Calculations on cubic AgMn2S4 (Fd-3m) with r2SCAN yield a magnetization of 0.61 T and a DOS spin polarization at EF of 100 %.
Calculations on tetragonal Ti2Co5AlB2 (P4/mbm) with r2SCAN yield a magnetization of 0.16 T and a DOS spin polarization at EF of 72 %.
With r2SCAN+rVV10, we obtain for monoclinic VAsTe4 (C2/m) a magnetization of 0.096 T and a DOS spin polarization at EF of 0.0 %.
Calculations on orthorhombic BaAu2SbSe4 (I222) with r2SCAN+rVV10 yield a magnetization of 0.043 T and a DOS spin polarization at EF of 15 %.
Calculations on tetragonal La4Sc (I4/mmm) with r2SCAN yield a magnetization of 0.047 T and a DOS spin polarization at EF of 21 %.
Calculations on tetragonal CrHfN2 (I4_1/amd) with r2SCAN yield a magnetization of 0.79 T and a DOS spin polarization at EF of 21 %.
With r2SCAN+U+rVV10, we obtain for Tl2LaMnBr8 (P-1) a magnetization of 0.12 T.
Calculations on cubic Y3Fe6Al2 (Im-3m) with r2SCAN yield a magnetization of 0.83 T and a DOS spin polarization at EF of -54 %.
Calculations on trigonal NaTlNpCl6 (P-31c) with r2SCAN+U yield a magnetization of 0.12 T.
With r2SCAN, we obtain for triclinic PbZnBP2O9 (P-1) a magnetization of 0.069 T.
With r2SCAN, we obtain for orthorhombic Ba2RuN3 (Cmce) a magnetization of 0.077 T and a DOS spin polarization at EF of -30 %.
Calculations on orthorhombic CuNiSnO4 (Imma) with r2SCAN+U yield a magnetization of 0.15 T.